RPBE at r²SCAN's lattice run on alpha-quartz SiO2 (space group P3221), Ga on Si's site next to interstitial H, charge 0, C1 symmetry, local vibrational mode: the only one, mainly a stretch of O-H finished: wave number within the harmonic approximation = 3468 cm-1
PBEsol ΔSCF on HSE06 geometries run on amorphous InGaZnO₄ capped with amorphous HfO₂, O atom (bonded to 1 Zn at 1.92 Å and 2 In at 2.06 to 2.10 Å; 3.2 Å from the defect's centre; 4.6 Å into the amorphous InGaZnO4 from the interface) at an O vacancy (charge 0; 5.2 Å into the amorphous InGaZnO4 from the interface) in a stack (remark: atoms' shifts narrowly missed their lab check; one small model of the interface) finished: O 1s chemical shift relative to the same atom in the absence of the defect = -0.26 eV, O 1s initial-state shift referenced to the same atom without the defect = -0.15 eV, contribution of final-state screening to the oxygen 1s XPS shift compared with the same atom without the defect = -0.11 eV
harmonic transition-state theory on optB88-vdW//rev-vdW-DF2 run on the reaction BO* → B* + O* on Si-terminated tetragonal WSi2(112) (remark: the same calculation in rev-vdW-DF2 missed its lab check on barriers; the surface itself rearranges; a lower path, on which other bonds change too, may exist; the barrier may be too low, as DFT didn't follow the whole path) finished: log10(k_1/s⁻¹), forward step, T = 200 °C = -3.6, log10(k_1/s⁻¹), forward step, T = 300 °C = -0.7, log10(k_1/s⁻¹), forward step, T = 400 °C = 1.3
HSE06 ΔSCF on r²SCAN geometries run on baddeleyite-type HfO₂, substitutional Zr on the Hf site, charge 0, atom: O with 2 Hf at 2.04 to 2.13 Å and 1 Zr at 2.06 Å, 2.1 Å from the defect (remark: such values missed their lab check) finished: O 1s binding energy shift with respect to the corresponding site in the pristine bulk = -0.01 eV, ΔE_B(O 1s) relative to the perfect-crystal O site average = -0.27 eV
rev-vdW-DF2//r²SCAN+rVV10 run on H/Si(100)-(2×1) at one H per dimer atom, reaction TiBr4 → TiBr3* + Br* (opening one of the surface's Si-Si bonds), 1.18 nm² periodic slab model (remark: not checked against measurements) finished: final-state energy with products adsorbed, relative to reactants at infinite separation = 0.46 eV
r²SCAN+rVV10 run on Rh single atom on suspended monolayer h-BN containing a four-atom vacancy cluster (B + 3 nearest neighbours), adsorption site, 68-atom periodic sheet finished: HOMO level, with the atom-side vacuum level as zero = -4.54 eV, lowest unoccupied eigenvalue aligned to the electrostatic vacuum potential on the atom's side = -3.55 eV
B2GP-PLYP-D3(BJ)//ωB97X-D3(BJ) run on gas-phase dissociation c-C4F8 → c-C4F7 + F, parent molecule: octafluorocyclobutane (remark: not checked against measurements) finished: D_0 = 4.77 eV
PBEsol ΔSCF on r²SCAN+rVV10 geometries run on pristine MgO(100), O atom (bonded to C, and to Mg of the surface; O-C 1.16 Å, O-surface Mg 2.35 Å; one of 2 alike) of intact adsorbed W(CO)6, adsorbed at an areal density of 0.71/nm² (remark: its lab check passed, but had no case like this) finished: BE(O 1s) relative to E_vac of the surface prior to adsorption (single-line experimental calibration) = 537.42 eV, XPS chemical shift of O 1s from the substrate component = 3.38 eV
r²SCAN run on a-In-Zn-O (cation ratio In:Zn = 1:3), Zn atom (neighbours O at 1.92, 1.96, 1.99 and 2.04 Å; nearest metal Zn at 2.62 Å; 2.15 Å from the defect) at an O vacancy (charge +1; the missing O was bonded to 1 In and 3 Zn; nearest metals In at 1.9 Å, Zn at 2.2 Å, Zn at 2.5 Å, Zn at 2.5 Å and In at 3.3 Å) (remark: not checked against measurements; a learned potential made the glass; it may ionize in a larger cell; the isotropic part lacks core polarization; this form is never the stable one in HSE06) finished: isotropic ⁶⁷Zn hyperfine coupling constant = 10.7 MHz, smallest-magnitude principal value of the ⁶⁷Zn hyperfine tensor = 7.8 MHz, intermediate-magnitude ⁶⁷Zn A-tensor principal component = 11.2 MHz, principal ⁶⁷Zn hyperfine coupling constant of largest magnitude = 13.1 MHz
PBEsol + dilute-defect thermodynamics with r²SCAN vibrations run on CuAl2 (space group I4/mcm), interstitial Cu, in an open site, not as a dumbbell, lowest such form found (remark: not checked against measurements) finished: log10 of the equilibrium defect concentration per lattice site at 400 °C in the stoichiometric crystal = -7.9, lg c_d at thermal equilibrium, 400 °C, +0.2 at.% Al off stoichiometry, c_d per lattice site = -9.3, lg c_d at thermal equilibrium, 400 °C, +0.2 at.% Cu off stoichiometry, c_d per lattice site = -6.5
rev-vdW-DF2 run on elementary step AlH(CH₃)F* → Al(CH₃)F* + H* on the Al-terminated (110) surface of γ-TiAl (remark: this method puts whole depositions too far uphill) finished: Δ_rE for separately adsorbed species = -0.47 eV
r²SCAN+rVV10 run on freestanding (001)-oriented tetragonal Hf₀.₅Zr₀.₅O₂ (P42/nmc) thin film with a thickness of 12 cation layers, indexing cell: 3.6 × 3.6 × 5.2 Å, cation order: alternating Hf/Zr planes, adsorbates: none (remark: not checked against measurements) finished: surface energy (mean of both faces) = 1.7 J m⁻², ΔE vs. bulk monoclinic (P21/c) = 321.8 meV per cation, energy of the uncleaved crystal above the bulk monoclinic phase (space group P21/c) = 94.5 meV per cation, size of the vacuum-level shift from one face to the other = 0.00 eV
ωB97X-D3(BJ) run on gaseous ZnH(OEt), name: ethoxohydridozinc finished: centre-to-ligand Zn–H distance = 1.514 Å, Zn–O distance = 1.776 Å, H–Zn–O valence angle = 175 degrees
HSE run on β-SiC, substitutional Mo on the C site finished: ZPL (h⁺ capture at q = +1) = 1.18 eV, structural relaxation energy after a defect of charge +1 captures a hole = 0.37 eV, avg. phonon energy (h⁺ capture at q = +1) = 66 meV, lower bound on the Huang–Rhys factor S for hole capture in charge state +1 = 5.7, classical activation barrier to radiationless hole capture at a centre of charge +1 = 0.43 eV, emission peak energy for radiative hole capture in charge state +1 = 0.80 eV
HSE06 on r²SCAN geometries run on interstitial Ir in organosilicate glass (SiCOH) with a CH3/Si ratio of 2/3, charge +1, Fermi level at the gap centre, ⟨lowest-energy site⟩ averaged over the simulation cells (remark: not checked against measurements; the glass is a bond-switching model) finished: dissolution energy with respect to a free Ir atom = -2.31 eV
RPBE//rev-vdW-DF2 run on NiSi₂(2 1 0) slab (space group Fm3̄m, No. 225), outer planes as cut: Ni/Si2/Ni/Si2 at depths of 0.0/0.6/1.2/1.8 Å (remark: not checked against measurements) finished: WF = 4.3 eV [experiment: NiSi2 (Fm-3m): work function 5.03 eV]
scalar-relativistic PBE0 run on isolated neutral Be–Ar diatomic system, lowest electronic state obtained, classical binary collision, repulsive part of the potential only, energy in the centre-of-mass frame (remark: not checked against measurements) finished: σ_MT(E = 100 eV) = 1.97 Å², σ_MT(E = 300 eV) = 0.893 Å², σ_MT(E = 1000 eV) = 0.340 Å², σ_MT(E = 3000 eV) = 0.117 Å²
HISS run on one N atom replacing one O atom in a-InGaZnO₄ at a reduced density of 5.24 g/cm³, O site originally coordinated by Ga (1.82 Å) and two In (2.15, 2.19 Å), E_F at the CBM, referenced to ½N₂ and ½O₂ (remark: a learned potential made the glass; not checked against measurements, and a related check on crystals missed; a single hole may be bound too weakly; one site in one model) finished: charged-state formation energy (q = 0) = 4.90 eV
r²SCAN run on amorphous In-Ga-Zn oxide (In:Ga:Zn = 2:1:3), O atom (bonded to 2 In and 1 Ga; 2.96 Å from the defect) at an O vacancy holding one H (charge +1; as H on metal; the missing O was bonded to 2 In, 1 Ga and 1 Zn; nearest metals In at 2.1 Å, In at 2.3 Å, Ga at 2.3 Å, Zn at 3.0 Å and Zn at 3.4 Å) (remark: not checked against measurements; a learned potential made the glass; without the cell's charged background, about 0.2 eV higher per unit of positive charge; with the core hole its sign may differ) finished: initial-state chemical shift of the O 1s binding energy from its mean in the defect-free film = -0.30 eV, initial-state chemical shift of the O 1s XPS binding energy from the same atom's defect-free value = 0.08 eV
r²SCAN run on O-deficient site (V_O) with added N close to the a-Al₂O₃/a-InGa₃Zn₂O₈ interface, depth in a-Al₂O₃ = 5.2 Å, relative to interface 1 (remark: one site in one model; a lower structure may be missing; not checked against measurements) finished: passivation reaction energy referenced to N₂ molecules, with the Fermi level at mid-gap of amorphous InGa₃Zn₂O₈ (negative = exothermic) = 2.27 eV, E_reaction (passivation by NH₃, −3/2 H₂) at E_F = E_midgap of a-InGa₃Zn₂O₈, negative for exothermic = 3.26 eV
TASK run on N dangling bond (backed by three Ga) near the interface of Si₃N₄ on the polar faces of GaN, Si₃N₄/GaN interface 2, nitrogen-polar (0001̄) orientation of the GaN, 1.1 Å into the GaN (remark: one site in one model; the same calculation in HSE06 failed its lab check on Si and SiC) finished: (0/-1) charge transition level above the VBM of GaN = 0.84 eV
r²SCAN + Landauer transport run on grain-boundary O in fcc Cu (Σ13 symmetric tilt, plane (320), axis [001]), interstitial solute, N/A = 4.34 nm⁻² (remark: this method missed its lab check on pure metals' clean boundaries; the solute changed the boundary's structure; may not be converged) finished: additional specific resistance due to the solute = 0.622 fΩ m², specific resistance = 0.740 fΩ m², average probability of electron reflection = 46.3 %, G/A (Landauer) = 0.6259 ×10¹⁵ S/m²
rev-vdW-DF2 run on Ru(OH) adsorbed on Ru(10-11) finished: net Bader charge of the adsorbate = -0.08 e, adsorption-induced work function shift Δφ for a surface area of 0.93 nm² per adsorbate = -0.08 eV, highest-frequency harmonic mode of the adsorbate = 3644 cm-1
r²SCAN+rVV10 on rev-vdW-DF2 geometries run on clean anatase TiO₂(101) surface, ordered monolayer of the phosphonic acid C10H6F17O3P (R-PO(OH)2 → RPO3H* + H*, R = 1H,1H,2H,2H-perfluorodecyl, H* on a surface anion), coverage 2.58 molecules nm⁻², 1 per surface cell (remark: this kind of calculation missed its lab check; such changes were mostly too negative) finished: coating-induced vacuum level shift without band bending = 0.04 eV